Tl2InGaF6 in #225 | r2SCAN+rVV10 | calculated energy band gap 2.3 eV
AlGaP2-on-Ga2PAs stack (Ga2PAs strain +0%, cation-first sequence) | PBE (remark: positive if it keeps its carrier in the second material) | valence band offset 0.436 eV | conduction band edge offset -0.0816 eV
Al12As in R-3m, (0001) surface | r²SCAN | surface energy σ 0.3 J m⁻²
AuScO2 in R-3m | HSE | mean atomic volume 14 A^3/atom